Simulation summary

## VO in Cmcm
r2SCAN+U results
computed bandgap energy: 2.44 eV

## Ta2BeO6 in R32
DFT-HSE06 results
computed bandgap energy: 4.81 eV

## Sn2Bi2Te5 in P-3m1
r2SCAN+rVV10 results
remark: without spin-orbit coupling
computed bandgap energy: 0.58 eV

## MoTi3 in Pm-3n
DFT-r2SCAN results
computed bandgap energy: 0.00 eV

## PtRh2Cr in P4/mmm
DFT-r2SCAN results
computed bandgap energy: 0.00 eV

## NbAgRb2S4 in Fddd
HSEsol results
computed bandgap energy: 3.12 eV

## AgZnInSe3 in Cm
DFT-HSE06 results
computed bandgap energy: 0.95 eV

## AlCa3As3 in Pnma
G0W0 with spin-orbit coupling results
computed bandgap energy: 1.73 eV